Computed values

compound & system & method & remark & result \\
\hline
polar orthorhombic (Pca21) Hf0.5Zr0.5O2 with Y on 12.5% of the cation sites and Mo on 6.25% of the cation sites & stress-free, one quasi-random Hf13Zr13Y4Mo2O64 cell, uniform polarization reversal through the tetragonal structure & r2SCAN+rVV10 & not checked against measurements; the tetragonal structure is distorted & ferroelectric switching energy barrier 26.2 meV per formula unit; end-point energy difference of the switching path (final minus initial) at fixed dopant arrangement 4.0 meV per formula unit; spontaneous polarization P$_s$ (half the switched charge along c) 48.2 μC/cm2 \\
(Zn, Hf)-codoped w-AlN with Zn on 16.7% and Hf on 16.7% of cation sites & ε = +1% (biaxial), (0001) film, Al$_{32}$Zn$_8$Hf$_8$N$_{48}$ SQS supercell, collective wurtzite-to-wurtzite inversion via the layered-hexagonal geometry & PBEsol & not checked against measurements & ferroelectric switching energy barrier 224.6 meV per formula unit; end-point energy difference of the switching path (final minus initial) at fixed dopant arrangement -7.7 meV per formula unit; spontaneous polarization P$_s$ (half the switched charge along c) 113.6 μC/cm2 \\
(In, Gd)-codoped w-AlN with In on 4.17% and Gd on 4.17% of cation sites & zero stress, single Al$_{44}$In$_2$Gd$_2$N$_{48}$ SQS, homogeneous polarization switching via the nonpolar h-BN-like phase & r2SCAN+rVV10 & not checked against measurements & ferroelectric switching energy barrier 249.0 meV per formula unit; end-point energy difference of the switching path (final minus initial) at fixed dopant arrangement 2.0 meV per formula unit; spontaneous polarization P$_s$ (half the switched charge along c) 129.9 μC/cm2 \\
polar Pca2₁ phase of Hf$_{0.5}$Zr$_{0.5}$O$_2$ with 6.25 cat.% Gd and compensating vacancies on 1.56% of O sites & (001) film biaxially strained by +2%, one Hf$_{15}$Zr$_{15}$Gd$_2$O$_{63}$ SQS, P reversal in 32 f.u., lowest path found, path unconstrained & PBEsol & not checked against measurements; the path passes a structure below both polar states; may be too low; its saddle is one of uniform reversal & ferroelectric switching energy barrier 10.8 meV per formula unit \\
Hf$_{0.5}$Zr$_{0.5}$O$_2$, polar orthorhombic phase (Pca21) & biaxially strained (+2%) (101) film, single Hf$_{16}$Zr$_{16}$O$_{64}$ SQS, coherent polarization reversal, O-crossing path through Pbcm (cation planes traversed) & LDA & not checked against measurements & ferroelectric switching energy barrier 181.8 meV per formula unit; spontaneous polarization P$_s$ (half the switched charge along c) 69.6 μC/cm2 \\
wurtzite Al0.67Sc0.33N with Y on 16.7% of the cation sites & (0001) film at +3% biaxial strain, one quasi-random Al24Sc16Y8N48 cell, uniform polarization reversal through the layered hexagonal structure & HSE06 on r2SCAN+rVV10 geometries & not checked against measurements & ferroelectric switching energy barrier 63.6 meV per formula unit \\
polar Pca2₁ phase of Hf$_{0.5}$Zr$_{0.5}$O$_2$ with 12.5 cat.% Ga and compensating vacancies on 3.12% of O sites & biaxially strained (+2%) (111) film, single Hf$_{14}$Zr$_{14}$Ga$_4$O$_{62}$ SQS, coherent polarization reversal, O-crossing path through Pbcm (cation planes traversed) & r2SCAN+rVV10 & not checked against measurements; the polar phase is strongly distorted; includes an atom's hop to another site & ferroelectric switching energy barrier 139.4 meV per formula unit; end-point energy difference of the switching path (final minus initial) at fixed dopant arrangement 3.1 meV per formula unit; spontaneous polarization P$_s$ (half the switched charge along c) 81.9 μC/cm2; out-of-plane spontaneous polarisation 46.2 μC/cm2 \\
polar Pca2₁ phase of HfO$_2$ with 6.25 cat.% Y and 6.25 cat.% V & fully relaxed, one Hf$_{28}$Y$_2$V$_2$O$_{64}$ SQS, lowest unconstrained polarization switching pathway found for 32 f.u. & PBEsol & not checked against measurements; the saddle is unconfirmed & ferroelectric switching energy barrier 16.8 meV per formula unit \\
(Zn, Zr)-codoped w-GaN with Zn on 8.33% and Zr on 8.33% of cation sites & (0001) film biaxially strained by 0%, one Ga$_{40}$Zn$_4$Zr$_4$N$_{48}$ SQS, P reversal in 48 f.u., lowest path found, path unconstrained & LDA & not checked against measurements & ferroelectric switching energy barrier 103.5 meV per formula unit \\
polar Pca2₁ phase of HfO$_2$ with 6.25 cat.% Er and compensating vacancies on 1.56% of O sites & (111) epitaxial film, biaxial strain of +2%, alloy modelled by one Hf$_{30}$Er$_2$O$_{63}$ SQS, spatially uniform switching where the spacer layers turn polar and the polar layers turn into spacers & r2SCAN & not checked against measurements; another path to the same state is lower & ferroelectric switching energy barrier 49.2 meV per formula unit \\
polar orthorhombic (Pca21) HfO2 with Ce on 12.5% of the cation sites & (001) film at -2% biaxial strain, one quasi-random Hf28Ce4O64 cell, uniform polarization reversal with the polar and spacer layers swapping roles & r2SCAN+rVV10 & not checked against measurements & ferroelectric switching energy barrier 61.5 meV per formula unit; end-point energy difference of the switching path (final minus initial) at fixed dopant arrangement 8.2 meV per formula unit; spontaneous polarization P$_s$ (half the switched charge along c) 54.0 μC/cm2 \\
polar Pca2₁ phase of HfO$_2$ with 6.25 cat.% Y and 6.25 cat.% Nb & (001) film biaxially strained by -2%, one Hf$_{28}$Y$_2$Nb$_2$O$_{64}$ SQS, P reversal in 32 f.u., lowest path found, path unconstrained & r2SCAN & not checked against measurements; the path passes a structure below both polar states & ferroelectric switching energy barrier 31.7 meV per formula unit \\